## YRu2 (P63/mmc), (21-30) surface
r²SCAN+rVV10 results
work function: 3.73 eV

## CrSiZr(101) surface (Pnma, no. 62)
r2SCAN meta-GGA results
work function: 3.60 eV